| Compound | Space group | Case | Functional | Remark | Result |
|---|---|---|---|---|---|
| Li₄BaN₂ | I4₁/amd, #141 | biaxially strained by +1% in the (110) plane | GGA-PBEsol | - | mean electron effective mass 0.29 electron masses |
| Li₃Co₂TaO₆ | C2/m, #12 | - | GGA-PBEsol | - | net magnetic moment 0.51 μB per atom |
| BaB₂S₄ | Cc, #9 | (100) biaxial strain, ε∥ = +2.4%, ε⊥ = 0 | HSE06@PBE | - | calculated smallest direct gap 3.791 eV |
| HfZr₂NbO₈ | I4̄, #82 | uniaxially strained by -1% along [001] | GGA-PBE | - | volume 11.3 Å³ per atom |
| Sn₄Hf₃GeN₈ | Pm, #6 | biaxially strained by -0.5% in the (100) plane | GGA-PBE | - | hole mass (harmonic mean over directions) 0.584 m_e |
| In₂BAlN₄ | I4̄, #82 | - | LAK | - | hole mass (harmonic mean over directions) 1.144 m_e |
| ordered Ge₁.₅Si₁.₅N₄ | R3, #146 | - | DFT-LDA | doubtful: it includes the strain energy of another functional's geometry | formation energy -0.96 eV per atom |
| LiCuBi₂S₆ | R3, #146 | biaxially strained by +2.4% in the (0001) plane | MACE-MPA-0 (machine-learned potential) | - | volume 22.1 Å³ per atom |